formula; space group; method; result
CoNi2RuCu3; Imm2; PET-OMat-S (machine-learned potential); "shear modulus (Hill average) 67.25 GPa; Young's modulus (Hill average) 179.2 GPa; highest zone-centre vibration of the computed cell 259.1 cm⁻¹; energy of mixing from CoNi3Cu3 and CoRu3Cu3 in the Imm2 structure 58.13 meV/atom; Poisson's ratio (Hill average) 0.332; longitudinal speed of sound in a polycrystal 5.326 km/s"
CsRb2CdF5; No. 71; r²SCAN; "shear modulus (Hill average) 14.39 GPa; Young's modulus (Hill average) 38.21 GPa; Poisson's ratio (Hill average) 0.327; longitudinal speed of sound in a polycrystal 3.530 km/s; transverse speed of sound in a polycrystal 1.788 km/s; elastic Debye temperature 216.4 K"
SrPd2As2P2; No. 71; HSE06; "shear modulus (Hill average) 29.36 GPa; Young's modulus (Hill average) 79.14 GPa; highest zone-centre vibration of the computed cell 439.1 cm⁻¹; Poisson's ratio (Hill average) 0.348; longitudinal speed of sound in a polycrystal 4.674 km/s; transverse speed of sound in a polycrystal 2.259 km/s"
CuAgAl12; No. 12; EAM (force field); "shear modulus (Hill average) 30.38 GPa; Young's modulus (Hill average) 81.54 GPa; highest zone-centre vibration of the computed cell 307.5 cm⁻¹; energy of mixing from AgAl6 and CuAl6 in the R-3m structure 0.380 meV/atom; Poisson's ratio (Hill average) 0.342; longitudinal speed of sound in a polycrystal 5.928 km/s"
Hf2NiCu3Ga2; No. 156; MACE-MPA-0 (machine-learned potential); "shear modulus (Hill average) 65.76 GPa; Young's modulus (Hill average) 171.0 GPa; elastic constant C11 230.6 GPa; elastic constant C12 115.8 GPa; elastic constant C13 83.09 GPa; elastic constant C33 257.6 GPa"
GdCoB2; No. 9; PET-OMat-S (machine-learned potential); "shear modulus (Hill average) 49.56 GPa; Young's modulus (Hill average) 132.1 GPa; highest zone-centre vibration of the computed cell 914.0 cm⁻¹; Poisson's ratio (Hill average) 0.333; longitudinal speed of sound in a polycrystal 5.264 km/s; transverse speed of sound in a polycrystal 2.634 km/s"
Ca2Mn2VO8; No. 5; PBEsol; "shear modulus (Hill average) 57.63 GPa; Young's modulus (Hill average) 151.5 GPa; highest zone-centre vibration of the computed cell 689.7 cm⁻¹; largest spin moment on one atom 2.567 μB; energy of mixing from Ca2V3O8 and Ca2Mn3O8 in the C2/m structure -12.80 meV/atom; Poisson's ratio (Hill average) 0.314"
RbAgI2; I-4m2; SevenNet-0 (machine-learned potential); "shear modulus (Hill average) 4.60 GPa; Young's modulus (Hill average) 12.36 GPa; elastic constant C11 22.53 GPa; elastic constant C12 6.48 GPa; elastic constant C13 9.91 GPa; elastic constant C33 21.69 GPa"
Ge3Te4; No. 12; PET-OMat-S (machine-learned potential); "shear modulus (Hill average) 13.26 GPa; Young's modulus (Hill average) 35.44 GPa; Poisson's ratio (Hill average) 0.336; longitudinal speed of sound in a polycrystal 2.999 km/s; transverse speed of sound in a polycrystal 1.490 km/s; elastic Debye temperature 162.2 K"
MgAl2Se3S; No. 8; r²SCAN; "shear modulus (Hill average) 21.59 GPa; Young's modulus (Hill average) 55.51 GPa; energy of mixing from MgAl2Se4 and MgAl2S4 in the I-42m structure 4.205 meV/atom; Poisson's ratio (Hill average) 0.286; longitudinal speed of sound in a polycrystal 4.613 km/s; transverse speed of sound in a polycrystal 2.526 km/s"
Ti2V6C4AsP3; Cm; PET-OMat-S (machine-learned potential); "shear modulus (Hill average) 122.0 GPa; Young's modulus (Hill average) 303.6 GPa; highest zone-centre vibration of the computed cell 645.8 cm⁻¹; energy of mixing from TiV3C2P2 and TiV3C2As2 in the P3m1 structure 5.005 meV/atom; Poisson's ratio (Hill average) 0.244; longitudinal speed of sound in a polycrystal 8.113 km/s"
Ba2SH2; No. 164; PET-OMAD-S (machine-learned potential); "shear modulus (Hill average) 17.50 GPa; Young's modulus (Hill average) 45.14 GPa; elastic constant C11 58.53 GPa; elastic constant C12 21.75 GPa; elastic constant C13 26.15 GPa; elastic constant C33 57.21 GPa"
Sn2Ge3SiC2; Pm; PET-OMat-S (machine-learned potential); "shear modulus (Hill average) 24.29 GPa; Young's modulus (Hill average) 63.63 GPa; highest zone-centre vibration of the computed cell 967.3 cm⁻¹; Poisson's ratio (Hill average) 0.310; longitudinal speed of sound in a polycrystal 4.131 km/s; transverse speed of sound in a polycrystal 2.168 km/s"
Ni5Co2Cu4; No. 8; MACE-MPA-0 (machine-learned potential); "shear modulus (Hill average) 77.62 GPa; Young's modulus (Hill average) 202.4 GPa; highest zone-centre vibration of the computed cell 245.5 cm⁻¹; energy of mixing from Ni5Cu6 and Ni5Co6 in the C2/m structure 46.76 meV/atom; Poisson's ratio (Hill average) 0.304; longitudinal speed of sound in a polycrystal 5.572 km/s"
Ag2CdSnS2Se2; No. 42; LDA; "shear modulus (Hill average) 15.79 GPa; Young's modulus (Hill average) 43.69 GPa; Poisson's ratio (Hill average) 0.383"
niobium digermanide; No. 181; PET-MAD-S 1.6 (machine-learned potential); "shear modulus (Hill average) 115.7 GPa; Young's modulus (Hill average) 271.2 GPa; elastic constant C11 265.9 GPa; elastic constant C12 38.24 GPa; elastic constant C13 76.49 GPa; elastic constant C33 347.3 GPa"
Zr4As3N; Pm-3m; PET-OMAD-S (machine-learned potential); "shear modulus (Hill average) 61.38 GPa; Young's modulus (Hill average) 160.4 GPa; highest zone-centre vibration of the computed cell 295.9 cm⁻¹; Poisson's ratio (Hill average) 0.307; longitudinal speed of sound in a polycrystal 5.619 km/s; transverse speed of sound in a polycrystal 2.967 km/s"
TiAg4; No. 87; SevenNet-l3i5 (machine-learned potential); "shear modulus (Hill average) 31.15 GPa; Young's modulus (Hill average) 85.16 GPa; elastic constant C11 140.5 GPa; elastic constant C12 86.37 GPa; elastic constant C13 94.20 GPa; elastic constant C33 130.5 GPa"
SbAsP6; No. 146; r²SCAN; "shear modulus (Hill average) 19.67 GPa; Young's modulus (Hill average) 50.77 GPa; elastic constant C11 70.21 GPa; elastic constant C12 33.30 GPa; elastic constant C13 26.77 GPa; elastic constant C33 54.40 GPa"
ordered Cd0.8Zn0.2Se; No. 160; Stillinger-Weber (force field); "shear modulus (Hill average) 30.35 GPa; Young's modulus (Hill average) 77.15 GPa; elastic constant C11 103.8 GPa; elastic constant C12 37.13 GPa; elastic constant C13 31.54 GPa; elastic constant C33 97.69 GPa"
Hf2Zr7TiZn10; No. 107; PET-OMat-S (machine-learned potential); "shear modulus (Hill average) 39.75 GPa; Young's modulus (Hill average) 106.1 GPa; highest zone-centre vibration of the computed cell 246.2 cm⁻¹; energy of mixing from HfZr4Zn5 and HfTi4Zn5 in the P4/mmm structure 4.129 meV/atom; Poisson's ratio (Hill average) 0.335; longitudinal speed of sound in a polycrystal 4.545 km/s"
Ba5SrZrO8; No. 71; SevenNet-l3i5 (machine-learned potential); "shear modulus (Hill average) 40.66 GPa; Young's modulus (Hill average) 102.7 GPa; highest zone-centre vibration of the computed cell 525.3 cm⁻¹; energy of mixing from Sr6ZrO8 and Ba6ZrO8 in the Fm-3m structure 14.45 meV/atom; Poisson's ratio (Hill average) 0.263; longitudinal speed of sound in a polycrystal 4.916 km/s"
Au7Ag2; P-31m; EAM (force field); "shear modulus (Hill average) 30.69 GPa; Young's modulus (Hill average) 86.31 GPa; elastic constant C11 205.4 GPa; elastic constant C12 132.4 GPa; elastic constant C13 121.6 GPa; elastic constant C33 216.1 GPa"
VZn5Pt3; Imm2; MACE-MPA-0 (machine-learned potential); "shear modulus (Hill average) 51.75 GPa; Young's modulus (Hill average) 138.9 GPa; highest zone-centre vibration of the computed cell 226.3 cm⁻¹; Poisson's ratio (Hill average) 0.342; longitudinal speed of sound in a polycrystal 4.195 km/s; transverse speed of sound in a polycrystal 2.057 km/s"